1. orthorhombic Sb2Se3 [Pnma], interstitial W: G₀W₀@r2SCAN + r2SCAN+rVV10 relaxation energies (remark: a lower state may be missing; spin-orbit coupling matters here, and is left out; less sure for a partly filled d or f shell; not converged with the cell's size; not checked against measurements) trap level E_t − E_v (0/-) 1.06 eV
2. ordered Hf0.5Zr0.5O2 [Pc, #7], vacancy-La pair (Va(O)–La(Zr)), O site, 1 Hf + 2 Zr neighbours at a mean 2.11 Å, net moment 0 μB at charge -1 and 1 μB at charge -2: DD-r2SCAN (remark: one charge is never the lowest (negative U)) trap level E_t − E_v (-/2-) 5.65 eV, trap depth E_c − E_t (-/2-) 0.68 eV
3. zinc-blende AlP [F-43m], Au on Al's site: HSE (remark: spin-orbit coupling matters here, and is left out; less sure for a partly filled d or f shell) trap level E_t − E_v (+/0) 0.19 eV, trap depth E_c − E_t (+/0) 2.09 eV, trap level E_t − E_v (0/-) 0.99 eV, trap depth E_c − E_t (0/-) 1.29 eV, trap level E_t − E_v (-/2-) 1.60 eV, trap depth E_c − E_t (-/2-) 0.69 eV
4. P on W's site in free-standing monolayer 2H-WSe2: HSE (remark: such values missed their lab check) trap level E_t − E_v (+/0) 0.17 eV, trap depth E_c − E_t (+/0) 1.91 eV, vacuum-aligned ε(+1/0) -5.31 eV, trap level E_t − E_v (0/-) 1.04 eV, trap depth E_c − E_t (0/-) 1.03 eV, vacuum-aligned ε(0/-1) -4.43 eV
5. ordered Mg0.5Zn0.5Se [P-4m2, #115], Zn-site Ag (Ag(Zn)), chemically ordered alloy: DD-RSH-CAM (remark: less sure for a partly filled d or f shell; a lower state may be missing; this method missed its lab check) trap level E_t − E_v (0/-) 0.98 eV, trap depth E_c − E_t (0/-) 2.77 eV
6. 4H-silicon carbide, interstitial Ru (Ru(i)), total spin moment of 1 μB in the -1 charge state and 0 μB in the -2 charge state: HSE trap level E_t − E_v (-/2-) 2.45 eV, trap depth E_c − E_t (-/2-) 0.69 eV
7. ordered Mg0.75Cd0.25Te [P-43m, #215], interstitial O (O(i)), chemically ordered alloy: DD-RSH-CAM (remark: a lower state may be missing; spin-orbit coupling matters here, and is left out; this method missed its lab check) trap level E_t − E_v (+/0) 0.43 eV, trap depth E_c − E_t (+/0) 2.93 eV, trap level E_t − E_v (0/2-) 1.67 eV, trap depth E_c − E_t (0/2-) 1.68 eV
8. silicon (Si), C-Sb pair (C(i)–Sb(Si)), lowest formation energy configuration for each q: DD-r2SCAN trap level E_t − E_v (+/0) 0.57 eV, dε(+1/0)/dP, referenced to the VBM -11 meV/GPa, pressure coefficient of the energy separation from the (+1/0) level up to the CBM -6 meV/GPa
9. Zn_S in free-standing monolayer 2H-WS2: r2SCAN+rVV10 (remark: such values missed their lab check) trap level E_t − E_v (+/0) 0.27 eV, trap depth E_c − E_t (+/0) 1.71 eV, vacuum-aligned ε(+1/0) -5.69 eV, trap level E_t − E_v (0/-) 1.57 eV, trap depth E_c − E_t (0/-) 0.40 eV, vacuum-aligned ε(0/-1) -4.38 eV
10. gallium arsenide (GaAs), vacancy-Se pair (Va(As)–Se(As)), total spin moment of 0 μB in the 0 charge state and 1 μB in the -1 charge state: HISS (remark: one charge is never the lowest (negative U); the same atoms are lower as another defect; it has rearranged away from the named sites; this method missed its lab check) trap level E_t − E_v (0/-) 0.90 eV, trap depth E_c − E_t (0/-) 0.81 eV
11. rutile tin dioxide [P42/mnm, #136], Sn-site Sc (Sc(Sn)), total spin moment of 2 μB in the +1 charge state and 1 μB in the 0 charge state: r²SCAN (remark: a lower electronic state was found; one charge would lose its carrier to a band; depends on the cell's size; this method missed its lab check) trap level E_t − E_v (+/0) -0.33 eV, trap depth E_c − E_t (+/0) 2.11 eV
12. interstitial Ti in organosilicate glass (SiCOH) with CH2 making up a quarter of the inter-silicon bridges, ground-state site in each structural model, averaged over models: r2SCAN+rVV10 on r2SCAN geometries (remark: not checked against measurements; the glass is a bond-switching model; inside a band) trap level E_t − E_v (3+/2+) -0.43 eV
13. rhombohedral Bi2Te3 [R-3m], interstitial Ru: DD-RSH-CAM (remark: a lower state may be missing; spin-orbit coupling matters here, and is left out; less sure for a partly filled d or f shell; a charge may not be stable; this method missed its lab check) trap level E_t − E_v (2+/+) 0.29 eV, trap depth E_c − E_t (2+/+) 0.41 eV
14. aluminum arsenide (AlAs), Al-site Ni (Ni(Al)), lowest formation energy configuration for each q: r²SCAN (remark: not checked against measurements) trap level E_t − E_v (-/2-) 1.77 eV, dε(-1/-2)/dP, referenced to the VBM 3 meV/GPa, pressure coefficient of the energy separation from the (-1/-2) level up to the CBM -23 meV/GPa
15. zinc-blende GaP [F-43m], Cl on P's site, net spin 1 μB at charge +1 and 0 μB at charge 0: DD-r2SCAN (remark: one charge is never the lowest (negative U)) trap level E_t − E_v (+/0) 1.50 eV, trap depth E_c − E_t (+/0) 0.85 eV
16. 2H-MoSe2 [P63/mmc], interstitial Co: G₀W₀@r2SCAN + r2SCAN+rVV10 relaxation energies (remark: a lower state may be missing; less sure for a partly filled d or f shell; a charge may not be stable; not converged with the cell's size; not checked against measurements) trap level E_t − E_v (0/-) 0.82 eV
17. rhombohedral lanthanum aluminate, Al-site Mn (Mn(Al)), total spin moment of 4 μB in the 0 charge state and 5 μB in the -1 charge state: DD-r2SCAN trap level E_t − E_v (0/-) 3.89 eV, trap depth E_c − E_t (0/-) 2.36 eV
18. anatase (titanium dioxide), Ti-site Cr (Cr(Ti)), total spin moment of 2 μB in the 0 charge state and 3 μB in the -1 charge state: HSE trap level E_t − E_v (0/-) 1.81 eV, trap depth E_c − E_t (0/-) 1.87 eV
19. GaAl7N8 [Cm], Ir on Ga's site, an ordered alloy: r2SCAN with HSE06 band edges (remark: spin-orbit coupling matters here, and is left out; less sure for a partly filled d or f shell; the host's gap may be too narrow) trap level E_t − E_v (2+/+) 1.65 eV, trap depth E_c − E_t (2+/+) 3.58 eV, trap level E_t − E_v (+/0) 2.37 eV, trap depth E_c − E_t (+/0) 2.86 eV, trap level E_t − E_v (0/-) 3.20 eV, trap depth E_c − E_t (0/-) 2.02 eV
20. MgAl2O4 spinel [Fd-3m], Au on Mg's site: G₀W₀@r2SCAN + r2SCAN relaxation energies (remark: spin-orbit coupling matters here, and is left out; less sure for a partly filled d or f shell; the host's gap may be too narrow; not converged with the cell's size; not checked against measurements) trap level E_t − E_v (+/0) 2.46 eV, trap level E_t − E_v (0/-) 4.08 eV
21. silicon carbodiimide nitride (Si2CN4) [Aea2, #41], Si-site Ir (Ir(Si)): r2SCAN with HSE06 band edges (remark: spin-orbit coupling matters here, and is left out; less sure for a partly filled d or f shell; a charge may not be stable; the carriers may be the host's own; the host's gap may be too narrow) trap level E_t − E_v (2+/+) 0.20 eV, trap depth E_c − E_t (2+/+) 5.57 eV
22. alpha-Al2O3 [R-3c], Mo on Al's site, net spin 2 μB at charge -1 and 1 μB at charge -2: DD-r2SCAN trap level E_t − E_v (-/2-) 9.06 eV, trap depth E_c − E_t (-/2-) 1.09 eV
23. wurtzite GaN [P63mc], As on N's site next to a vacancy of N, net spin 1 μB at charge +2 and 0 μB at charge +1: DD-r2SCAN (remark: one charge is never the lowest (negative U)) trap level E_t − E_v (2+/+) 0.71 eV, trap depth E_c − E_t (2+/+) 2.98 eV
24. Al7BN8 [Cm, #8], interstitial Pd (Pd(i)), chemically ordered alloy: HSE (remark: a lower state may be missing; less sure for a partly filled d or f shell; a charge may not be stable; the host's gap may be too narrow; this method missed its lab check) trap level E_t − E_v (4+/2+) 0.12 eV, trap depth E_c − E_t (4+/2+) 4.92 eV